Calculated properties

triclinic FeTcF6 [P-1, #2] by r2SCAN+U => TC 79 K, mean-field critical temperature 114 K, θCW -117 K, bandwidth of spin-wave excitations 20 meV, spin stiffness D 248 meV Å², Aex 0.94 pJ/m
tetragonal Ba4ZrTi3O12 [I4mm, #107] by r2SCAN shifted to the HSE06 gap => direct absorption onset at α = 1 μm⁻¹ 3.90 eV, computed absorption onset energy minus bandgap 0.36 eV, direct absorption onset at α = 10 μm⁻¹ 4.32 eV, absorption coefficient at 589 nm from direct transitions 0.00 per μm, η_max of an ideal 0.5 μm thick solar cell (direct transitions only) 0.1 %